According to Meep, on r2SCAN+U, monoclinic LiCuO2 (lithium copper oxide) (C2/m) (gap: own, wavelength: 365, period: 100, width: 30, height: 150) has a 365 nm extinction ratio as a wire-grid polarizer of 19.1 dB and a WGP transmittance at 365 nm of 64 %.
According to r2SCAN+DMFT at 600 K with a fixed double counting, paramagnetic, with an assumed rate for phonons, tetragonal KFe2P2 (potassium iron phosphide) (I4/mmm) (double counting: fixed, bands: r2scan, kelvin: 600) (remark: with mostly assumed scattering) has an electrical resistivity at 600 K from dynamical mean-field theory of 126 μΩ·cm.